vdW-DF-cx predicts that LaYTaNbO8 (C2) (remark: doubtful: it includes the strain energy of another functional's geometry) has an energy of mixing from LaYTa2O8 and LaYNb2O8 in the C2 structure of -0.411 meV/atom.